First-principles data

low-density amorphous InGaZnO₄ (5.53 g/cm³), O atom (of those within 4 Å) whose 1s level changes most at interstitial H (charge -1); HSE06 ΔSCF on r2SCAN geometries (remark: not checked against measurements; a learned potential made the glass; without the cell's charged background, about 0.2 eV higher per unit of positive charge; some sites include a lasting rearrangement of the glass; most sites probably have a lower form); mean O 1s core-level binding-energy shift over 31 sites (relative to the O mean in the defect-free film): -0.43 eV; XPS binding-energy shift of O 1s from the oxygen average in the defect-free film (lowest value among 31 sites): -1.09 eV; O 1s binding energy minus its mean over O atoms in the defect-free film, highest of 31 sites: 0.16 eV; O 1s XPS binding energy shift from the oxygen average of the defect-free film, mean of the 3 sites coordinated to 1 Ga and 2 Zn: -0.43 eV; O 1s XPS binding energy shift from the oxygen average of the defect-free film, mean of the 4 sites coordinated to 2 In and 1 Ga: -0.50 eV; mean O 1s core-level binding-energy shift over the 4 sites bonded to 2 In, 1 Ga and 1 Zn (relative to the O mean in the defect-free film): -0.07 eV